First-principles data

* H-passivated Si(100)-2×1 (one H on every dimer atom) after an uptake of 5.1 HF/nm², recoil ejection of SiF3 from the surface, kick along the outward normal to the group SiF3 as a whole, which has 1 Si-Si bond to the surface and whose Si lies 1.48 Å below the highest atom, 1.18 nm² cell at 0 K, one trajectory after a recoil of 5.412 eV: r²SCAN molecular dynamics outward normal displacement Δz of SiF3 at 14.8 fs 0.51 Å, outward normal displacement Δz of SiF3 at 31.3 fs 1.03 Å, outward normal displacement Δz of SiF3 at 49.3 fs 1.52 Å, outward normal displacement Δz of SiF3 at 71.8 fs 2.03 Å, outward normal displacement Δz of SiF3 at 100.3 fs 2.50 Å, outward normal displacement Δz of SiF3 at 164.8 fs 3.01 Å